Na2K2SeTe (space group P4mm, no. 99), Rb atom occupying a Na lattice site, substitution level 1/8 by LDA (remark: doubtful: it includes the strain energy of another functional's geometry) => energy of substitution 0.67 eV
Pt2CoCr (space group P4/mmm, no. 123), Ir atom occupying a Co lattice site, substitution level 1/8 by SCAN+rVV10 (remark: doubtful: it includes the strain energy of another functional's geometry) => energy of substitution -0.81 eV
Mg6SiO8 (space group Fm-3m, no. 225), Sb atom occupying a Mg lattice site, substitution level 1/12 by PBEsol+D3 (remark: doubtful: it includes the strain energy of another functional's geometry) => energy of substitution 8.40 eV
Al6P2As3Sb (space group P3m1, no. 156), S atom occupying an As lattice site (site 3 of 3), substitution level 1/9 by HSE06 (remark: doubtful: it includes the strain energy of another functional's geometry) => energy of substitution 0.71 eV
alpha2-AlTi3, Au atom occupying a Ti lattice site, substitution level 1/18 by HSE06 (remark: doubtful: it includes the strain energy of another functional's geometry) => energy of substitution 0.02 eV
Y6SbP2Se3 (space group P-1, no. 2), As atom occupying a P lattice site, substitution level 1/6 by r2SCAN => energy of substitution 0.20 eV
CsKNa2Te2 (space group P4mm), As substituting for Te (site 2 of 2), 1 in 8 by PBEsol => energy of substitution 2.62 eV
Hf3NbAl8 (space group Cm), Ga substituting for Al (site 2 of 4), 1 in 24 by optB88-vdW (remark: doubtful: it includes the strain energy of another functional's geometry) => energy of substitution 0.12 eV
MoNb2Ta2Se10 (space group Cm, no. 8), Sb atom occupying a Se lattice site (site 8 of 10), substitution level 1/30 by SOGGA (remark: doubtful: it includes the strain energy of another functional's geometry) => energy of substitution 1.72 eV
Cs2PdBi2 (space group C2/c), K substituting for Cs (18-fold site), 1 in 12 by r²SCAN+SOC (remark: doubtful: it includes the strain energy of another functional's geometry) => energy of substitution 0.32 eV
B2 InPd, As atom occupying an In lattice site, substitution level 1/16 by HSE06 (remark: doubtful) => energy of substitution 0.98 eV
CuNi3CaB (space group P6/mmm, no. 191), Ag atom occupying a Cu lattice site, substitution level 1/6 by PET-OMat-S (machine-learned potential) => energy of substitution 0.22 eV
Sc5As4S (space group I4/m, no. 87), Sn atom occupying an As lattice site, substitution level 1/16 by r2SCAN => energy of substitution 2.51 eV
β-V2O5, Br atom occupying an O lattice site (site 5 of 5), substitution level 1/20 by HSE06+D3(BJ) (remark: doubtful: it includes the strain energy of another functional's geometry) => energy of substitution 5.14 eV
CaC2-III (space group C2/m, no. 12), Si atom occupying a C lattice site (4-fold site), substitution level 1/48 by GAM (remark: doubtful: it includes the strain energy of another functional's geometry) => energy of substitution 2.51 eV
Mg2LaAg (space group F-43m), Au substituting for Mg (next to 4 Ag and 4 Mg), 1 in 16 by r²SCAN-L (remark: doubtful: it includes the strain energy of another functional's geometry) => energy of substitution -0.27 eV
Rh, substitutional Ni dopant, substitution level 1/27 by r²SCAN+rVV10 => energy of substitution 0.37 eV
InAgSe2 (space group R-3m, no. 166), Sn atom occupying an In lattice site, substitution level 1/7 by PBEsol => energy of substitution -0.02 eV
L21 AlCo2Ti, Sc atom occupying a Ti lattice site, substitution level 1/8 by r²SCAN+rVV10 => energy of substitution 0.68 eV
InNi3 (space group P63/mmc, no. 194), Ta atom occupying an In lattice site, substitution level 1/6 by r2SCAN => energy of substitution -1.09 eV
In4Se3S, Cl substituting for Se (site 3 of 3) in a sheet, 1 in 12 by MACE-MPA-0 (machine-learned potential) => energy of substitution -0.49 eV
TiLu2SiO7 (space group Cm, no. 8), N atom occupying an O lattice site (site 3 of 5), substitution level 1/21 by SevenNet-l3i5+D3(BJ) (machine-learned potential) => energy of substitution 5.13 eV
Pb2IrLiO6 (space group R3, no. 146), Bi atom occupying a Pb lattice site (site 2 of 2), substitution level 1/8 by vdW-DF-C09 (remark: doubtful: it includes the strain energy of another functional's geometry) => energy of substitution -0.50 eV
Al3FeMn2 (space group P4/mmm, no. 123), Pb atom occupying an Al lattice site (13-fold site), substitution level 1/12 by PBEsol => energy of substitution 2.86 eV
ZrLa2MgO6 (space group P21/c, no. 14), Hf atom occupying a Zr lattice site, substitution level 1/4 by HSE06 (remark: doubtful: it includes the strain energy of another functional's geometry) => energy of substitution -0.45 eV
InNiY (space group P31m, no. 157), Hf atom occupying an Y lattice site, substitution level 1/9 by r2SCAN => energy of substitution 0.44 eV
Ag3Pd13 (space group Amm2, no. 38), Li atom occupying a Pd lattice site (site 5 of 7), substitution level 1/26 by PBEsol => energy of substitution -0.91 eV
zincblende MgSe (space group F-43m, no. 216), Ti atom occupying a Mg lattice site, substitution level 1/27 by PET-OMat-S (machine-learned potential) => energy of substitution 1.55 eV
CuBC4N4 (space group P-43m, no. 215), W atom occupying a Cu lattice site, substitution level 1/4 by HSE06 (remark: doubtful: it includes the strain energy of another functional's geometry) => energy of substitution 3.92 eV
V3HfO8 (space group Pmmm, no. 47), In atom occupying a vanadium lattice site (site 1 of 3), substitution level 1/9 by PBEsol => energy of substitution 2.55 eV
AlRu4TaTi2 (space group R3m, no. 160), Nb atom occupying a Ta lattice site, substitution level 1/4 by r2SCAN => energy of substitution 0.34 eV
Pt4S2Se3Te3, Sb atom occupying a Te lattice site (site 1 of 3) in a sheet, substitution level 1/6 by PET-OMAD-S (machine-learned potential) (remark: doubtful: it includes the strain energy of another functional's geometry) => energy of substitution -0.19 eV